DFT results

With r2SCAN+D3(BJ), we obtain for a two-dimensional crystal of InSb₂Te₄ [R3̄m] (1 layer) (remark: doubtful) an electronic density of states near the Fermi level (within about 0.2 eV) of 0.492 states/eV per atom.

With r2SCAN+SOC, we obtain for the (100) surface of AuCu3 [I4/mmm] (7.4 Å film) (remark: doubtful) an electronic density of states near the Fermi level (within about 0.2 eV) of 0.306 states/eV per atom.

With HSEsol, we obtain for the TaBa₂S₂Se₂ (100) surface [I4/mmm] (9.5 Å film) an electronic density of states near the Fermi level (within about 0.2 eV) of 0.215 states/eV per atom.

Calculations on Pd₅Pt₂ [C2/m] with BEEF-vdW yield an electronic density of states near the Fermi level (within about 0.2 eV) of 1.990 states/eV per atom.

With r2SCAN meta-GGA, we obtain for a film, in (111) orientation, of Cu₂P (about 12 Å thick, with Au for the outermost Cu) an electronic density of states near the Fermi level (within about 0.2 eV) of 0.438 states/eV per atom.

Calculations on AuMgCa₂ [P4/mmm] with sX-LDA (remark: doubtful) yield an electronic density of states near the Fermi level (within about 0.2 eV) of 0.698 states/eV per atom.

Calculations on the (001) surface of Sr2Pt2Al3 [C2/m] (19.4 Å film) with HISS yield an electronic density of states near the Fermi level (within about 0.2 eV) of 0.311 states/eV per atom.

Calculations on a (10-11) film of MgZr2 (about 14 Å thick, with Cd for the outermost Mg) with HSE06 hybrid DFT yield an electronic density of states near the Fermi level (within about 0.2 eV) of 0.639 states/eV per atom.

Calculations on the Bi₃In₂Ca₂ (100) surface [C2/m] (8.1 Å film) with r2SCAN meta-GGA yield an electronic density of states near the Fermi level (within about 0.2 eV) of 0.662 states/eV per atom.

Calculations on the (10-10) surface of Pd5Ni [R32] (6.7 Å film) with r2SCAN meta-GGA yield an electronic density of states near the Fermi level (within about 0.2 eV) of 0.860 states/eV per atom and a highest spin moment of any atom of 1.295 μB.

With HSE06 hybrid DFT, we obtain for the (110) surface of Ba2LaAu [P4mm] (11.1 Å film) an electronic density of states near the Fermi level (within about 0.2 eV) of 1.014 states/eV per atom.

With DFT (PBEsol), we obtain for the Sc₃SeS₂ (100) surface [Immm] (7.4 Å film) an electronic density of states near the Fermi level (within about 0.2 eV) of 0.596 states/eV per atom.